[DFT-PBE] tetragonal PTO, [001] axis strained uniaxially by +1.2%: strain averaged over the two transverse directions = -0.217 %
[PBE+D3(BJ)] Ga4TeSe2S (R3m, No. 160), [11-20] axis strained uniaxially by -0.75%: strain averaged over the two transverse directions = 0.179 %